With revTPSS, we obtain for CaSnTe2 in P4/mmm an average volume per atom of 32 Å³ per atom.